Q: What does r2SCAN-D4//ωB97X-D3(BJ) give for gaseous CuBr2 (name: copper dibromide) (remark: not checked against measurements; the double hybrid and the other functionals disagree; a ground state's spin is unsure)?
A: The IP_ad is 9.91 eV.

Q: What does PBEsol ΔSCF on r2SCAN+rVV10 geometries give for an N atom (in C2H7GaN; bonded to 2 H and Ga; accepting 2 H bonds from N, donating an H bond to N) of the adsorbed product of the step N-GaEt2* + NH3 → N-GaEt(NH2)* + C2H6 (earlier: GaEt3 binds at N-H and loses Et as C2H6) on β-Si3N4(0001) with 6.0 NH2 and 6.0 NH per nm² (coverage 0.67 per nm²) (remark: its lab check passed, but had no case like this; the product may have lower forms)?
A: The binding energy Eb of the nitrogen 1s level with respect to the vacuum level of the surface without adsorbates (calibrated to one measured line) is 401.31 eV and the N 1s chemical shift referenced to the substrate's own N 1s line is 0.76 eV.

Q: What does rev-vdW-DF2 give for Sc(CH3)I2/Al3Sc(111) with mixed Al/Sc termination (remark: this method missed its lab check)?
A: The formation energy ΔEf with respect to solid scandium and gaseous CH4, HI and H2 is -4.95 eV.

Q: What does B2GP-PLYP-D3(BJ)//ωB97X-D3(BJ) give for the gas-phase dissociative electron attachment e⁻ + Ta(NtBu)(NEtMe)3 → Ta(NEtMe)3⁻ + NtBu (remark: not checked against measurements; the double hybrid and the other functionals disagree; spin-contaminated; an electronic state is unsure)?
A: The thermochemical threshold at 0 K is 6.91 eV.

Q: What does r2SCAN+rVV10 give for AlMe2Cl on clean GaAs(110) (adsorbed as the whole molecule, 0.74 per square nanometre)?
A: The adsorbate net charge from Bader analysis is 0.04 e and the vacuum level shift upon adsorption is 0.01 eV.

Task: estimate the HSE06 ΔSCF result for a Ga atom (bonded to 4 N at 1.96 to 1.97 Å; 6.0 Å into the Al0.5Ga0.5N from the interface at the N face (000-1) of GaN) in a stack of Al0.5Ga0.5N/GaN(0001) with the Al0.5Ga0.5N coherently strained to the substrate (remark: atoms' shifts narrowly missed their lab check; one small model of the interface; the alloy is an ordered stand-in; includes this model's interface dipole).
Answer: EB − ⟨EB⟩ for Ga 2p (average taken inside the GaN) 0.19 eV

Task: estimate the rev-vdW-DF2 result for solid Rh(C5H7O3)3 (C5H7O3 has SMILES COC(=O)C=C(C)[O-]) (molecular crystal, space group P-1, Z = 2 in the primitive cell, hypothetical structure based on the Al analogue).
Answer: average length of the Rh–O bonds 2.009 Å, shortest intermolecular O···H distance 2.32 Å, shortest H···H contact between neighboring molecules 2.09 Å and shortest intermolecular C···H distance 2.85 Å

Task: estimate the PBEsol result for Ru(0001)-supported Mo6 cluster (most stable cluster geometry obtained, surface reaction not included) (remark: the same calculation in r2SCAN+rVV10 missed its lab check).
Answer: energy released per atom when isolated adatoms aggregate into the cluster (positive if exothermic) 0.17 eV, energy cost of splitting off one atom as an isolated adatom 0.35 eV, energy per atom relative to the bulk metal 0.84 eV, average binding energy per atom of the supported cluster, free-atom reference (positive = bound) 6.28 eV, E_frag (4 + 2 atoms, fragments adsorbed) 0.93 eV and E_frag (3 + 3 atoms, fragments adsorbed) 0.77 eV

Task: estimate the r²SCAN result for an O atom (neighbours Ga at 1.85 Å (which has 4 O), In at 2.04 Å (4 O), In at 2.14 Å (6 O); H at 2.26 Å; 2.26 Å from the defect) at interstitial H (charge -1; as H on metal; nearest metals Ga at 1.5 Å, In at 1.9 Å, In at 3.1 Å, Ga at 3.2 Å and Ga at 3.2 Å) in non-crystalline In-Ga oxide of metal composition In:Ga = 1:1 (remark: not checked against measurements; a learned potential made the glass; usually not the lowest form at this charge; without the cell's charged background, about 0.2 eV higher per unit of positive charge; with the core hole its sign may differ).
Answer: initial-state chemical shift of the O 1s binding energy from its mean in the defect-free film -0.34 eV and initial-state O 1s core-level binding energy shift relative to the same atom in the defect-free structure -1.31 eV

Task: estimate the r2SCAN+rVV10//rev-vdW-DF2 result for the reaction NH2NH* → NH2* + NH* on Mo(111) (remark: the same calculation in rev-vdW-DF2 missed its lab check).
Answer: activation energy from the adsorbed reactant 0.44 eV

Task: estimate the HSE06 on r2SCAN+rVV10 geometries result for GaN:Nd (16.7 cat%), layered hexagonal structure with the layers fixed flat (stress-free, Ga40Nd8N48 SQS supercell, one configuration) (remark: not checked against measurements; 4f levels left out).
Answer: VBM relative to wurtzite, aligned at the anions 0.39 eV and conduction band minimum relative to that of the wurtzite phase, anion-aligned -0.18 eV

Q: What does r²SCAN give for NiAl (Pm-3m) (in tension along [110], other stresses relaxed) (remark: this method missed its lab check; in r2SCAN an instability sets in before the peak)?
A: The ideal strength in tension (first peak of the true stress vs. strain curve) is 28.3 GPa and the ideal strength normalized by Young's modulus is 0.127.

Task: estimate the HISS result for Si dangling bond (two Si and one O back bonds) near the interface of HfO2 on Si(001) with a SiO2 interlayer (0.5 Å into the Si from interface 4, the lower (001) face of Si against SiO2, total charge +1, reaction: Si-H + H on an anion → bare Si + H2) (remark: one path at one site in one model; the same calculation in HSE06 missed its lab check).
Answer: saddle-point energy measured from the separated neutral dangling bond, H2 in vacuum and a hole at the valence band maximum of silicon 0.17 eV and EFS relative to isolated DB⁰ + H2(g) + h⁺ at the Si VBM -0.52 eV

Q: What does r2SCAN+rVV10 give for magnesium-doped Hf0.5Zr0.5O2, antipolar orthorhombic phase (Pbca), 9.38% of cation sites doped, 4.69% of oxygen sites vacant as compensation (stress-free, Zr15Hf14Mg3O61 SQS supercell, one configuration)?
A: The O effective coordination number is 3.4 and the average bond distance of O to its bonded neighbors is 2.131 Å.

Q: What does HSE06-D3(BJ)//r2SCAN+rVV10 with a CCSD(T) cluster correction give for the etch step (*O)SiF3 + HF(g) + HF(g) → *OH + HF(g) + SiF4(g) (HF breaking the last Si-O back bond, with a second HF as the proton's relay; once the site has reacted with 1 HF) on a-SiO2 surface at a coverage of 4.1 F nm⁻² (initial coordination shell of the reacting Si: 3 F at 1.56, 1.57 and 1.57 Å plus 1 O at 1.61 Å, scissile bond 1.61 Å, supercell area 1.45 nm²) (remark: not checked against measurements; one patch of a glass that a learned potential made; one site of one small amorphous model; the surface is metastable, as it has a lower form)?
A: The E(slab with both reactants co-adsorbed) − E(slab) − ΣE(isolated molecules) is -0.58 eV, the E(separated products) − E(separated reactants) is -0.20 eV, the reaction energy ΔEr (free reactants to adsorbed products, desorption excluded) is -0.81 eV and the E(both gaseous products desorbed) − E(both adsorbed) is 0.62 eV.

Q: What does r2SCAN+rVV10//rev-vdW-DF2 give for the Si3H8(a) + I(a) → SiH3SiH2SiH2(a) + HI(a) step on the Si termination of TiSi(210) (axis lengths b < c < a) (remark: the same calculation in rev-vdW-DF2 missed its lab check; an adsorbate has partly split)?
A: The activation energy relative to the separately adsorbed reactants is 1.25 eV.

Task: estimate the RPBE//r2SCAN+rVV10 result for the reaction Ga* + F* + CH4(g) → Ga(CH3)* + HF(g) at a top Ga atom (originally bonded to 3 F and 2 O) on fluorinated beta-Ga2O3(010), 11.6 F/nm² (lateral cell area of 1.37 nm²) (remark: not checked against measurements; the surface is metastable, as it has a lower form).
Answer: reaction energy ΔE for taking up the ligand 0.57 eV

Q: What does rev-vdW-DF2 give for Ge_Ti in TiSi2(111) (C54 phase, Si-terminated, site depth 4.7 Å) (axis convention a < b < c) (remark: this method missed its lab check on pure metals; the clean surface is partly reconstructed)?
A: The Ge-for-Ti substitution energy vs. solid germanium and titanium is 4.27 eV.

Task: estimate the DD-RSH-CAM result for silver substituting for titanium in anatase TiO2 (#141).
Answer: emission linewidth at 300 K for electron capture by the -1 charge state 0.70 eV

Q: What does LDA on r2SCAN+rVV10 geometries give for a free-standing Hf0.5Zr0.5O2 slab (parent phase: tetragonal P42/nmc, orientation: (101), cation layers: 8) (orientation given in the axes of a 3.6 × 3.6 × 5.2 Å cell, Hf planes alternating with Zr planes, 4 H2O per surface, in-plane cell area 45 Å²) (remark: not checked against measurements; sensitive to the arrangement of H)?
A: The magnitude of the vacuum-level step across the film is 0.02 eV.

Q: What does r2SCAN+rVV10 give for Be-doped monoclinic HfO2 (P21/c) with Be on 3.12% of cation sites and charge-compensating vacancies on 1.56% of O sites (film constrained in plane to the (001) net of the polar phase, biaxially strained by 0%, own lowest-energy orientation, alloy modeled by one Hf31BeO63 SQS)?
A: The ρ is 9.966 g/cc and the effective polar-mode frequency is 346 1/cm.

Task: estimate the PBEsol result for a single Mo adatom on W(110) with Ag in a quarter of its top layer (remark: the same calculation in r2SCAN+rVV10 missed its lab check on metal adatoms; the added element's arrangement is assumed).
Answer: adatom adsorption energy E_ads (gas-phase atom as zero, negative if bound) -6.275 eV

Task: estimate the ωB97X-D3(BJ) result for gaseous GaMe(NH2) (name: amido(methyl)gallium).
Answer: ZPE 1.639 eV, lowest vibrational frequency in the harmonic approximation 18 1/cm and ω_max (harmonic) 3711 1/cm

Q: What does CCSD(T)//ωB97X-D3(BJ) give for the SiI + Cl⁺ + 2e⁻ channel in the electron ionization of gas-phase SiClI (remark: not checked against measurements)?
A: The thermochemical threshold at 0 K is 17.14 eV.